Formula; System; Functional; Remark; E_seg relative to the same defect in bulk TiSi2 (negative = bound) [eV]
diffusion of the pair of substitutional Al and a vacancy on Si sites along the (011) twin boundary in C54 TiSi2; with a the shortest axis and c the longest; RPBE; not checked against measurements; -0.42
diffusion of the interstitial H along the coincidence interface of C54 TiSi2(001) with N-terminated wurtzite AlN(000-1); matched at 4:9 surface cells, rotated by 0.1°, AlN strained by 2.5% and 1.9%, with a the shortest axis and c the longest; RPBE; "the same calculation in r2SCAN missed its lab check; an idealized interface; some host atoms leave their sites in the lowest form"; -0.74
diffusion of the interstitial O along the coincidence interface of C54 TiSi2(001) with N-terminated TiN(111); matched at 7:19 surface cells, rotated by 4.2°, TiN strained by -3.1% and -3.6%, with a the shortest axis and c the longest; RPBE; "the same calculation in r2SCAN missed its lab check; an idealized interface; some host atoms leave their sites in the lowest form"; -2.40